First-principles data

At the DFT (r2SCAN) level, Re(Y) in B6 Y1 [Pm-3m] (1 in 8) shows a substitutional energy of 6.43 eV.